Q: What does LAK on r2SCAN geometries give for an O atom (bonded to 3 Ga; 2.64 Å from the defect) at an O vacancy holding one H (charge +1; as H on metal; the missing O was bonded to 2 Ga and 1 Zn; nearest metals Ga at 1.6 Å, Zn at 2.4 Å, Ga at 2.4 Å, Ga at 3.1 Å and Ga at 3.1 Å) in amorphous Ga-Zn-O with Ga:Zn = 2:1 (remark: such values missed their lab check; a learned potential made the glass)?
A: The electric quadrupole coupling constant C_Q of the O-17 nucleus is 4.49 MHz.

Task: estimate the r²SCAN result for an O atom (bonded to 1 Ga and 2 Zn; to 2 Ga and 1 Zn without the defect; 3.76 Å from the defect) at interstitial H (charge -1; as a hydroxyl; nearest metals Ga at 2.4 Å, Ga at 2.6 Å, Zn at 2.7 Å, Ga at 2.8 Å and Ga at 2.8 Å) in amorphous Ga-Zn oxide (Ga:Zn = 1:1) (remark: such values missed their lab check; a learned potential made the glass; metals trap two of the electrons).
Answer: electric quadrupole coupling constant C_Q of the O-17 nucleus 4.83 MHz and quadrupolar asymmetry 0.43

Task: estimate the r²SCAN result for an O atom (bonded to 1 In and 3 Ga; to 3 Ga without the defect; 2.55 Å from the defect) at an O vacancy holding two H (charge +2; as one H on metal and a hydroxyl; the missing O was bonded to 1 In and 2 Ga; nearest metals Ga at 1.8 Å, Ga at 1.9 Å, In at 2.3 Å, Ga at 3.1 Å and Ga at 3.3 Å) in amorphous In-Ga-O with In:Ga = 1:5 (remark: such values missed their lab check; a learned potential made the glass).
Answer: electric quadrupole coupling constant C_Q of the O-17 nucleus 3.51 MHz and quadrupolar asymmetry 0.83

Q: What does r²SCAN give for an O atom (bonded to 2 Ga and 1 Zn at 1.84 to 2.02 Å) in amorphous Ga-Zn-O with Ga:Zn = 5:1 (defect-free, melt-quenched sample 6) (remark: such values missed their lab check; a learned potential made the glass)?
A: The electric quadrupole coupling constant C_Q of the O-17 nucleus is 5.45 MHz and the quadrupolar asymmetry is 0.80.

Task: estimate the LAK on r2SCAN geometries result for an O atom (bonded to 2 In and 2 Zn; 2.91 Å from the defect) at an O vacancy (charge +2; the missing O was bonded to 3 In and 1 Zn; nearest metals In at 2.0 Å, Zn at 2.4 Å, In at 2.5 Å, In at 2.6 Å and Zn at 3.2 Å) in amorphous In-Zn-O with In:Zn = 2:1 (remark: such values missed their lab check; a learned potential made the glass; the sign means little, as η is near 1).
Answer: electric quadrupole coupling constant C_Q of the O-17 nucleus -1.90 MHz

Q: What does r²SCAN give for an O atom (bonded to 1 In and 2 Ga; 3.09 Å from the defect) at interstitial H (charge -1; as H on metal; nearest metals Ga at 1.5 Å, Ga at 2.8 Å, Ga at 3.0 Å, Ga at 3.3 Å and In at 3.4 Å) in amorphous In-Ga oxide (In:Ga = 1:2) (remark: such values missed their lab check; a learned potential made the glass; usually not the lowest form at this charge)?
A: The electric quadrupole coupling constant C_Q of the O-17 nucleus is 4.81 MHz and the quadrupolar asymmetry is 0.32.

Q: What does HSE06 on r2SCAN geometries give for an O atom (bonded to 2 Ga and 1 Zn at 1.85 to 2.00 Å) in amorphous oxide with a metal composition of In:Ga:Zn = 1:3:6 (defect-free, melt-quenched sample 5) (remark: such values missed their lab check; a learned potential made the glass)?
A: The electric quadrupole coupling constant C_Q of the O-17 nucleus is 4.61 MHz.

Q: What does r²SCAN give for an O atom (bonded to 1 In, 1 Ga and 2 Zn; 2.44 Å from the defect) at an O vacancy (charge +2; the missing O was bonded to 1 In and 2 Ga; nearest metals In at 2.3 Å, Ga at 2.3 Å, Ga at 2.4 Å, In at 2.9 Å and In at 3.4 Å) in amorphous oxide with a metal composition of In:Ga:Zn = 3:2:1 (remark: such values missed their lab check; a learned potential made the glass; includes a lasting rearrangement of the glass)?
A: The electric quadrupole coupling constant C_Q of the O-17 nucleus is -3.89 MHz and the quadrupolar asymmetry is 0.68.

Task: estimate the r²SCAN result for an O atom (bonded to 3 Ga; 2.56 Å from the defect) at an O vacancy holding two H (charge 0; as two H on metals; the missing O was bonded to 2 Ga and 1 Zn; nearest metals Ga at 1.8 Å, Ga at 2.4 Å, Zn at 2.6 Å, Ga at 3.0 Å and Ga at 3.6 Å) in amorphous In-Ga-Zn oxide (In:Ga:Zn = 1:4:1) (remark: such values missed their lab check; a learned potential made the glass; includes a lasting rearrangement of the glass).
Answer: electric quadrupole coupling constant C_Q of the O-17 nucleus 4.57 MHz and quadrupolar asymmetry 0.45

Q: What does r²SCAN give for an O atom (bonded to 1 In and 2 Ga; 3.67 Å from the defect) at interstitial H (charge -1; as a hydroxyl; nearest metals Ga at 2.4 Å, Ga at 2.8 Å, Zn at 2.8 Å, In at 2.9 Å and In at 3.1 Å) in amorphous oxide with a metal composition of In:Ga:Zn = 2:3:1 (remark: such values missed their lab check; a learned potential made the glass; it may ionize in a larger cell; metals trap two of the electrons, and in HSE06 such forms are almost never as stable as charge +1; includes a lasting rearrangement of the glass)?
A: The electric quadrupole coupling constant C_Q of the O-17 nucleus is 5.20 MHz and the quadrupolar asymmetry is 0.39.

Q: What does HSE06 on r2SCAN geometries give for an O atom (bonded to 2 In and 2 Zn; 3.92 Å from the defect) at interstitial H (charge +1; as a hydroxyl; nearest metals Zn at 2.5 Å, In at 2.6 Å, In at 2.7 Å, Zn at 2.9 Å and In at 3.1 Å) in amorphous oxide with a metal composition of In:Ga:Zn = 2:1:2 (remark: such values missed their lab check; a learned potential made the glass)?
A: The electric quadrupole coupling constant C_Q of the O-17 nucleus is 3.18 MHz.

Q: What does HSE06 on r2SCAN geometries give for an O atom (bonded to 2 In and 2 Zn; 2.68 Å from the defect) at an O vacancy (charge +2; the missing O was bonded to 3 In and 1 Ga; nearest metals In at 2.0 Å, In at 2.2 Å, Ga at 2.4 Å, In at 2.8 Å and Zn at 3.6 Å) in amorphous InGaZnO4 with a low mass density of 4.75 g cm⁻³ (remark: such values missed their lab check; a learned potential made the glass; includes a lasting rearrangement of the glass; the sign means little, as η is near 1)?
A: The electric quadrupole coupling constant C_Q of the O-17 nucleus is -3.86 MHz.